DFT results

* monoclinic SnSi6C3 (Cm), [100], [010] shear strain component = +5.4%: PW91 DOS near EF (about ±0.2 eV) 0.219 states/eV per atom
* rhombohedral NiCu3 (R-3m), biaxially strained by -2% in the (0001) plane: DFT-PBEsol DOS near EF (about ±0.2 eV) 0.491 states/eV per atom, average vF 5.644 10⁵ m/s, strain energy 10.86 meV/atom, mean in-plane stress σ∥ (positive = tensile) -8.165 GPa
* orthorhombic Hf2TaMoSi4 (Pmm2): DFT (r2SCAN) (remark: doubtful: it relaxed to a cell whose proportions differ from the given one's by over 8%) DOS near EF (about ±0.2 eV) 0.437 states/eV per atom
* Pd2InSb (P21), at 4 GPa: DFT (r2SCAN) (remark: doubtful) DOS near EF (about ±0.2 eV) 0.258 states/eV per atom
* orthorhombic Au2PbPBi (Amm2): DFT-PBE DOS near EF (about ±0.2 eV) 0.429 states/eV per atom
* Ti3MoSi3Ge (Pmm2), +1.2% biaxial strain in the (001) plane: DFT (LDA) DOS near EF (about ±0.2 eV) 0.623 states/eV per atom
* orthorhombic NbZr3Si4 (Pmmm), at the lattice parameters of NbTi3Si4: DFT (LDA) DOS near EF (about ±0.2 eV) 0.483 states/eV per atom
* monoclinic cobalt monogermanide (C2/m), [010], [100] shear strain component = +1.5%: DFT-PBEsol DOS near EF (about ±0.2 eV) 0.564 states/eV per atom, strain energy 0.988 meV/atom, shearing stress 1.641 GPa
* CoCu (Pm-3m): SCAN DOS near EF (about ±0.2 eV) 0.820 states/eV per atom, average vF 3.614 10⁵ m/s, spin polarization near the Fermi level -63.37 %, largest local spin magnetic moment μ_spin 1.859 Bohr magnetons
* GaBNAs (P3m1), at 1 GPa: rev-vdW-DF2 DOS near EF (about ±0.2 eV) 0.214 states/eV per atom
* monoclinic PdPtNi2Si4 (Pm): SCAN DOS near EF (about ±0.2 eV) 0.252 states/eV per atom
* WMo (R-3m), at 6 GPa: DFT-PBE (remark: doubtful: the k-mesh, or the interpolation on it, may be too coarse) DOS near EF (about ±0.2 eV) 0.783 states/eV per atom, average vF 6.633 10⁵ m/s
* monoclinic In5Sn (C2/m): DFT-PBEsol DOS near EF (about ±0.2 eV) 0.467 states/eV per atom
* hexagonal YPdAl (P-62m), at the lattice parameters of YCuAl: LAK DOS near EF (about ±0.2 eV) 0.637 states/eV per atom
* bct Sn (I4/mmm), -2.4% biaxial strain in the (110) plane: DFT (LDA) DOS near EF (about ±0.2 eV) 0.518 states/eV per atom, average vF 15.54 10⁵ m/s, mean in-plane stress σ∥ (positive = tensile) -1.248 GPa
* hexagonal Ti2Ga (P6_3/mmc), 7.5 GPa: DFT-PBE DOS near EF (about ±0.2 eV) 1.046 states/eV per atom